Simulation summary

- anatase-type SnO₂, (110) facet, slab thickness = 5.7 Å: HSE06@PBE calculated lowest direct bandgap 3.633 eV [observed: SnO2 (P42/mnm): band gap 3.6 eV (n-type)]